Calculated properties

Crystal, Symmetry, Theory, Result, experiment
GeMo2O7, "Cmmm, no. 65", r2SCAN+rVV10, density ρ 5.04 g/cc; E_hull (compound itself excluded from the hull) 259 meV/atom; E_coh 5.40 eV per atom; DOS(EF) 0.25 per eV per atom, -
HfTiSe3, "Pbcn, no. 60", r2SCAN+rVV10, density ρ 6.99 g/cc; E_hull (compound itself excluded from the hull) 15 meV/atom; E_coh 5.38 eV per atom; DOS(EF) 0.38 per eV per atom, -
Y2Si5, "P4/mmm, no. 123", r²SCAN, density ρ 3.78 g/cc; E_hull (compound itself excluded from the hull) 322 meV/atom; E_coh 4.74 eV per atom; DOS(EF) 0.38 per eV per atom, -
SrCrF6, C2/m, r2SCAN+U, density ρ 4.21 g/cc; E_hull (compound itself excluded from the hull) -62 meV/atom, -
PtSi3, "P-3m1, no. 164", r²SCAN, density ρ 6.57 g/cc; E_hull (compound itself excluded from the hull) 20 meV/atom; E_coh 5.25 eV per atom; DOS(EF) 0.16 per eV per atom, -
FeSc2RuTe6, "F222, no. 22", r2SCAN+rVV10, density ρ 6.31 g/cc; E_hull (compound itself excluded from the hull) 224 meV/atom; E_coh 4.15 eV per atom; DOS(EF) 0.36 per eV per atom, -
ZnFeAl2Te6, "P2, no. 3", r2SCAN+rVV10, density ρ 5.41 g/cc; E_hull (compound itself excluded from the hull) 52 meV/atom; E_coh 3.28 eV per atom; DOS(EF) 0.12 per eV per atom, -
AlN (aluminium nitride), "F-43m, no. 216", r²SCAN, density ρ 3.26 g/cc; E_hull (compound itself excluded from the hull) 24 meV/atom; E_coh 5.80 eV per atom, "AlN (2H, P63mc): density 3.26 g/cm³; AlN (P63mc): cohesive energy 5.76 eV per atom (heats of formation)"
AgZn3ScSe5, "R3m, no. 160", r2SCAN+rVV10, density ρ 5.50 g/cc; E_hull (compound itself excluded from the hull) 11 meV/atom; E_coh 3.59 eV per atom, -
SrCaHf2O6, "Pmn21, no. 31", r²SCAN, density ρ 7.31 g/cc; E_hull (compound itself excluded from the hull) 9 meV/atom; E_coh 7.01 eV per atom, -
HfCO4, "P21, no. 4", r2SCAN+rVV10, density ρ 5.72 g/cc; E_hull (compound itself excluded from the hull) 67 meV/atom; E_coh 6.86 eV per atom, -
RuWO4, "I41md, no. 109", r2SCAN+U, density ρ 8.83 g/cc; E_hull (compound itself excluded from the hull) 80 meV/atom, -
PtTiS2, "P3m1, no. 156", r²SCAN, density ρ 7.23 g/cc; E_hull (compound itself excluded from the hull) 375 meV/atom; E_coh 4.89 eV per atom, -
Y5N4, C2/m, r²SCAN, density ρ 5.56 g/cc; E_hull (compound itself excluded from the hull) 16 meV/atom; E_coh 6.14 eV per atom; DOS(EF) 0.22 per eV per atom, -
LaZnSiSb, "Cmm2, no. 35", r2SCAN+rVV10, density ρ 6.20 g/cc; E_hull (compound itself excluded from the hull) 93 meV/atom; E_coh 4.06 eV per atom; DOS(EF) 0.24 per eV per atom, -
SrMg2Ge, "P63/mmc, no. 194", r²SCAN, density ρ 3.29 g/cc; E_hull (compound itself excluded from the hull) 249 meV/atom; E_coh 2.51 eV per atom; DOS(EF) 0.18 per eV per atom, -
CuCo2FeO5, "C2/m, no. 12", r2SCAN+U, density ρ 5.73 g/cc; E_hull (compound itself excluded from the hull) 113 meV/atom, -
Sr4FeCu2ZnGe4, "P3m1, no. 156", r²SCAN, density ρ 5.14 g/cc; E_coh 3.50 eV per atom; DOS(EF) 0.313 per eV per atom, -
Ni2ZnAs2, "R-3m, no. 166", r2SCAN+rVV10, density ρ 7.07 g/cc; E_coh 3.75 eV per atom; DOS(EF) 0.434 per eV per atom, -
CaAl3P3, "P63mc, no. 186", r²SCAN, density ρ 2.40 g/cc; E_coh 4.12 eV per atom, -
AlGe2N3, Pnma, r²SCAN, density ρ 4.74 g/cc; E_hull (compound itself excluded from the hull) 191 meV/atom; E_coh 4.73 eV per atom, -
SrSn4, "R-3m, no. 166", r2SCAN+rVV10, density ρ 5.55 g/cc; E_hull (compound itself excluded from the hull) 44 meV/atom; E_coh 3.49 eV per atom; DOS(EF) 0.09 per eV per atom, -
AgBi2SbO6, P21, r2SCAN+rVV10, density ρ 8.76 g/cc; E_hull (compound itself excluded from the hull) 48 meV/atom; E_coh 4.09 eV per atom, -
LiMg3Co4Mn8S16, P-4m2, r²SCAN, density ρ 3.19 g/cc; E_hull (compound itself excluded from the hull) 40 meV/atom; E_coh 4.12 eV per atom; DOS(EF) 0.14 per eV per atom, -